Computed values

Within r²SCAN+U, BaFe2O4 (P-31m, No. 162) is found to have a magnetic moment of 0.00 μB/atom.
CsFeO2 (Ima2, No. 46) was studied in r²SCAN+U, an upper bound, where its depth of the polar well equals 20.7 meV per atom and its barrier to reversing the polarisation equals 20.7 meV per atom.
K2Ga2Te3 (C2/m, No. 12) was studied in r²SCAN+rVV10, where its density equals 4.22 g/cm³, its energy above competing phases equals -22 meV/atom and its cohesive energy equals 3.05 eV/atom.
BiCdS2Cl (Pnma, No. 62) was studied in hybrid DFT (HSE06), where its computed band gap equals 2.82 eV.
Within DFT (PBE), LaYSc2O6 (P21/m, No. 11) is found to have a formation energy of -3.51 eV/atom.
CoWI5 (Cmme, No. 67) was studied in r²SCAN+U+rVV10, where its magnetic moment equals 0.00 μB/atom.
KAgPdF6 (F-43m, No. 216) was studied in DFT (r2SCAN), where its volume equals 14.2 Å³/atom.
Within hybrid DFT (HSE06), BiSb(BO3)2 (Pc, No. 7) is found to have a computed band gap of 4.83 eV.